compound & symmetry & case & theory & density of states within about 0.4 eV of the Fermi level [states/eV per atom] \\
\hline
MoRhP & Pnma & neutral Rh vacancy, 24-atom cell & r²SCAN & 0.517 \\